Simulation summary

intermetallic MoAl5 (R-3c)
functional: DFT (PBEsol)
phonon resistivity ρph perpendicular to c at T = 300 K: 20.60 micro-ohm cm
phonon contribution to the c-axis resistivity at 300 K: 20.31 micro-ohm cm
λep: 0.299
electron mean free path at 300 K: 11.59 nm

GaO (gallium(II) oxide) (Immm)
functional: PET-OMat-S (machine-learned potential)
mean atomic volume: 14 A^3/atom